Calculated properties

Ba6Te3SeI2 (space group C2/m, #12) was studied in r2SCAN+rVV10, where its Se-site V_zz equals -1.68 ×10²¹ V/m², its EFG asymmetry (Se) equals 0.23, its I-site V_zz equals -3.46 ×10²¹ V/m², its EFG asymmetry (I) equals 0.01, its abs(C_Q) for I equals 57.5 MHz and its highest zero-field quadrupole resonance frequency of the I nuclei equals 17.3 MHz. CaZrAu2Ga2 (space group P-6m2, #187) was studied in r2SCAN, where its Ca-site V_zz equals -1.93 ×10²¹ V/m², its EFG asymmetry (Ca) equals 0.00, its abs(C_Q) for Ca equals 1.90 MHz, its highest zero-field quadrupole resonance frequency of the Ca nuclei equals 0.408 MHz, its Zr-site V_zz equals 2.10 ×10²¹ V/m² and its EFG asymmetry (Zr) equals 0.00. CuNi3O6 (space group Cmmm, #65) was studied in r2SCAN+U, where its Cu-site V_zz equals -13.5 ×10²¹ V/m², its EFG asymmetry (Cu) equals 0.28, its abs(C_Q) for Cu equals 71.8 MHz and its highest zero-field quadrupole resonance frequency of the Cu nuclei equals 36.4 MHz. Within r2SCAN+U, Sr2FeInO5 (space group Cmc21) is found to have a Fe-site V_zz of 3.85 ×10²¹ V/m², an EFG asymmetry (Fe) of 0.04, an In-site V_zz of 9.69 ×10²¹ V/m², an EFG asymmetry (In) of 0.91, an abs(C_Q) for In of 181 MHz and a highest zero-field quadrupole resonance frequency of the In nuclei of 28.0 MHz. Hf5Sn3Se (space group P63/mcm) was studied in r2SCAN, where its Sn-site V_zz equals 11.0 ×10²¹ V/m², its EFG asymmetry (Sn) equals 0.29, its Se-site V_zz equals -8.77 ×10²¹ V/m² and its EFG asymmetry (Se) equals 0.00. Fr2LiInAs2 (space group Ibam, #72) was studied in r2SCAN+rVV10, where its In-site V_zz equals -1.76 ×10²¹ V/m², its EFG asymmetry (In) equals 0.38, its abs(C_Q) for In equals 32.9 MHz, its highest zero-field quadrupole resonance frequency of the In nuclei equals 5.42 MHz, its As-site V_zz equals -12.8 ×10²¹ V/m² and its EFG asymmetry (As) equals 0.13. Within r2SCAN, Sr6Sn2Si (space group P-62m, #189) is found to have a Sn-site V_zz of 3.79 ×10²¹ V/m², an EFG asymmetry (Sn) of 0.00, a Si-site V_zz of -2.65 ×10²¹ V/m² and an EFG asymmetry (Si) of 0.00. Within r2SCAN, Sc3Ru2Ir (space group P4/mmm) is found to have a Ru-site V_zz of 0.42 ×10²¹ V/m², an EFG asymmetry (Ru) of 0.00, an abs(C_Q) for Ru of 4.69 MHz and a highest zero-field quadrupole resonance frequency of the Ru nuclei of 1.41 MHz. RbAgHfTeSe2 (space group P21/m, #11) was studied in r2SCAN+rVV10, where its Rb-site V_zz equals -2.10 ×10²¹ V/m², its EFG asymmetry (Rb) equals 0.91, its abs(C_Q) for Rb equals 6.77 MHz, its highest zero-field quadrupole resonance frequency of the Rb nuclei equals 3.83 MHz, its Ag-site V_zz equals -0.66 ×10²¹ V/m² and its EFG asymmetry (Ag) equals 0.91. Within r2SCAN, CsKLiH3 (space group P21/m, #11) is found to have a Cs-site V_zz of -8.61 ×10²¹ V/m², an EFG asymmetry (Cs) of 0.22, an abs(C_Q) for Cs of 0.714 MHz, a highest zero-field quadrupole resonance frequency of the Cs nuclei of 0.152 MHz, a K-site V_zz of 1.19 ×10²¹ V/m² and an EFG asymmetry (K) of 0.80. Mg2FePtO6 (space group R3, #146) was studied in r2SCAN+U, where its Fe-site V_zz equals 1.75 ×10²¹ V/m² and its EFG asymmetry (Fe) equals 0.00. LaPdSi2 (space group Cmcm, #63) was studied in r2SCAN, where its La-site V_zz equals 3.88 ×10²¹ V/m², its EFG asymmetry (La) equals 0.37, its abs(C_Q) for La equals 19.3 MHz, its highest zero-field quadrupole resonance frequency of the La nuclei equals 4.08 MHz, its Pd-site V_zz equals 2.45 ×10²¹ V/m² and its EFG asymmetry (Pd) equals 0.63.